DFT results

YTiAl2O6 (R3) / B3LYP / calculated gap between the highest occupied and lowest unoccupied levels 2.854 eV / maximum site-projected spin moment 0.854 μ_B
ScTaAl2 (Pmn21), (100) face, 5.7 Å film / PBE / E_surf 1.53 J m⁻²